According to r²SCAN, cobalt interstitial in amorphous La2Hf2O7 (in the 0 charge state, mean over the most stable site of each cell) (remark: a learned potential made the glass) has a Bader charge on the Co atom of 0.22 e and a net spin moment of 1 Bohr magnetons.